{"formula": "isolated system of one neutral magnesium atom and one neutral mercury atom", "case": "lowest potential curve found, separated-atom asymptote set to zero", "xc": "scalar-relativistic ωB97M-V", "remark": "not checked against measurements", "interatomic potential energy U(r) at r = 2 Å [eV]": 3.135, "interatomic potential energy U(r) at r = 2.2 Å [eV]": 1.599, "interatomic potential energy U(r) at r = 2.4 Å [eV]": 0.800, "interatomic potential energy U(r) at r = 2.6 Å [eV]": 0.381, "interatomic potential energy U(r) at r = 2.8 Å [eV]": 0.161, "interatomic potential energy U(r) at r = 3 Å [eV]": 0.047}